Computed values

1. self-supporting (101)-cut sheet of tetragonal anatase (I41/amd) TiO₂ made up of 6 layers of cations, 2×1 cell, bare, doped with 1 La for Ti and 1 F for O per 39 Å² cell, dopants in the second cation layer: one-shot HSE06 on r2SCAN+rVV10 orbitals and geometries (remark: the same calculation in r2SCAN+rVV10 missed its lab check) ΔE_seg referenced to the film's central layers (negative if exothermic) -0.208 eV per La
2. α-alumina in R3̄c, complex formed by Hf at the Al position and interstitial H, charge -1, spin 1/2, about C1 symmetry, nucleus: Al with 6 O at 1.84 to 2.00 Å, 3.45 Å from the atom with the most spin: DD-PBE0 on HSE06 geometries ²⁷Al quadrupolar coupling constant -5.46 MHz, local spin population from Voronoi analysis 0.003 electrons
3. an O vacancy near the interface of monoclinic HfO2(001) on amorphous SiO2, 6.0 Å into the amorphous SiO2 from interface 1, total charge 0, reaction: Si-Si + NH3 → Si-NH2 + H-Si: HSE06 + transition-state theory with a kT/h prefactor (remark: one path at one site in one model; not checked against measurements) log10(kf/s⁻¹) with zero-point energy correction at 125 °C -10.2, log10(kf/s⁻¹) with zero-point energy correction at 400 °C -0.5, log10 of the reverse-reaction rate per second with zero-point vibrational energy correction, 125 °C -13.9, log10 of the reverse-reaction rate per second with zero-point vibrational energy correction, 400 °C -2.7
4. the reaction NH3* → NH2* + H* on Mo(321) precovered with 2.4 (Cp) per nm², 1.67 nm² cell: r2SCAN+rVV10//rev-vdW-DF2 (remark: the same calculation in rev-vdW-DF2 missed its lab check on clean surfaces' barriers; the layer has a lower arrangement that the search missed) activation energy from the adsorbed reactant 0.69 eV
5. intergranular diffusion of Cu along the Σ5 (001) twist grain boundary of fcc Ir: r²SCAN (remark: this method missed its lab check) Em(Cu_Ir–V_Ir) along [310] 1.09 eV, Em(Cu_Ir–V_Ir) along [1̄30] 1.11 eV, energy barrier for Cu interstitial or interstitialcy migration along [310] 1.23 eV, energy barrier for Cu interstitial or interstitialcy migration along [1̄30] 1.23 eV
6. CCH₂CHC(ads) on O-precovered Rh(211) with an O areal density of 5.6 × 10^14 cm⁻², 1.07 nm² cell: rev-vdW-DF2 (remark: the layer rearranges into a higher form than its reference, and a lower one may exist; the search may have missed a lower arrangement of the layer) net atoms-in-molecules (AIM) charge of the adsorbate -0.43 e, change in surface work function after adsorption -0.44 eV, harmonic ν_max of the adsorbate 3011 cm^-1
7. a-InGaZnO (In:Ga:Zn = 1:4:1), O atom (neighbours Ga at 1.86 Å (which has 3 O), Ga at 1.89 Å (4 O), Ga at 1.93 Å (4 O); 3.22 Å from the defect) at an O vacancy with one H 3.0 Å away (charge 0; as a hydroxyl; the missing O was bonded to 1 In and 2 Ga; the metals nearest to the vacant site are Ga at 1.4 Å, In at 1.7 Å, Ga at 1.7 Å, Ga at 3.3 Å and Ga at 3.4 Å): LAK on r2SCAN geometries (remark: not checked against measurements; a learned potential made the glass; it may ionize in a larger cell) ¹⁷O Fermi contact term -121 MHz, principal ¹⁷O hyperfine coupling constant of smallest magnitude -114 MHz, ¹⁷O hyperfine principal value (intermediate in magnitude) -115 MHz, largest-magnitude ¹⁷O A-tensor principal component -134 MHz
8. a single Hf adatom on bare NiAl(110): transition-state theory on r2SCAN+rVV10 (remark: this method missed its lab check on barriers) jump rate per path in the next-easiest direction after the easiest at 25 °C 0.00098 s⁻¹, jump rate per path in the next-easiest direction after the easiest at 100 °C 1.2 s⁻¹, jump rate per path in the next-easiest direction after the easiest at 250 °C 4000 s⁻¹, jump rate per path in the next-easiest direction after the easiest at 400 °C 360000 s⁻¹